{"compound": "bare (10-10) facet of hexagonal wurtzite ZnO", "system": "surface O atom (bonded to 3 Zn, and to Zn of the adsorbate; level with the adsorbate-free surface's top heavy atom) beside the adsorbed product of the step ZnEt2 → ZnEt* + Et*, coverage 0.75 × 10¹⁴ cm⁻²", "method": "HSE06 ΔSCF on r2SCAN+rVV10 geometries", "remark": "its lab check passed, but had no case like this; the product may have lower forms", "E_B(O 1s) (adsorbate-free surface E_vac = 0, calibrated to one experimental line) [eV]": 535.33, "binding energy offset of the oxygen 1s photoemission peak from the substrate's own peak [eV]": -0.05}
{"compound": "hydroxylated monoclinic HfO2(001), with 7.6 bridging OH per nm²", "system": "surface O atom (bonded to 2 Hf, and to Hf of the adsorbate; 0.1 Å below the adsorbate-free surface's top heavy atom; O-Hf 2.15 to 2.21 Å, O-adsorbate Hf 2.00 Å) beside the adsorbed product of the step O-H* + (O)2Hf(NEtMe)2* → (O)3Hf(NEtMe)* + HNEtMe (earlier: Hf(NEtMe)4 binds at O-H and loses NEtMe as HNEtMe, then the grafted group loses NEtMe as HNEtMe to another O-H), coverage 0.95 per nm²", "method": "HSE06 ΔSCF on r2SCAN+rVV10 geometries", "remark": "its lab check passed, but had no case like this; the product may have lower forms", "E_B(O 1s) (adsorbate-free surface E_vac = 0, calibrated to one experimental line) [eV]": 535.69, "binding energy offset of the oxygen 1s photoemission peak from the substrate's own peak [eV]": 0.38}
{"compound": "hydroxylated α-quartz SiO2(10-10) with 7.6 vicinal silanol groups per nm²", "system": "surface O atom (bonded to Si, and to Si of the adsorbate; accepting an H bond from O; 0.2 Å below the adsorbate-free surface's top heavy atom) beside the adsorbed product of the step O-H* + SiH3(NiPr2) → O-SiH3* + HNiPr2, coverage 0.76 × 10¹⁴ cm⁻²", "method": "r2SCAN ΔSCF on r2SCAN+rVV10 geometries", "remark": "its lab check passed, but had no case like this; the product may have lower forms", "E_B(O 1s) (adsorbate-free surface E_vac = 0, calibrated to one experimental line) [eV]": 538.29, "binding energy offset of the oxygen 1s photoemission peak from the substrate's own peak [eV]": 0.18, "O 1s XPS shift due to initial-state effects, measured from the substrate's own peak [eV]": 0.21, "final-state term of ΔE_B(O 1s) relative to the substrate peak [eV]": -0.03}
{"compound": "bare α-Al2O3(1-102)", "system": "O atom (bonded to C, and to Al of the surface) of intact adsorbed acetic acid, coverage 0.82 per nm²", "method": "HSE06 ΔSCF on r2SCAN+rVV10 geometries", "remark": "at best metastable, as a reacted form is lower", "E_B(O 1s) (adsorbate-free surface E_vac = 0, calibrated to one experimental line) [eV]": 536.98, "binding energy offset of the oxygen 1s photoemission peak from the substrate's own peak [eV]": 1.07}